Simulation summary

[r2SCAN] Al1 As1 Ga3 N3 [No. 8], point defect Cd_{Al} (site 1 of 2), 1 in every 4 substituted: lattice constant a = 23.01 Å, lattice constant b = 3.322 Å, lattice constant c = 5.898 Å, mean distance from the doped site to its 4 nearest neighbours = 2.241 Å, change in volume per atom = 1.641 %
[HSE03+SOC] Ag3 F2 Se1 [No. 71]: theoretical band gap = 0.0 eV
[HISS] H3Sn2PCO3Cl2 [No. 2], point defect Si_{P}, 1 in every 4 substituted: theoretical widest gap near the Fermi level = 2.732 eV, theoretical gap between filled and empty levels = 1.748 eV, net spin moment of the cell = 1 μB, largest spin moment on one atom = 0.178 μB
[r2SCAN] Ge1 Si5 [No. 187], point defect Vac_{Si}× (site 2 of 5), 48-atom supercell, Ge-rich conditions: formation energy = 2.8 eV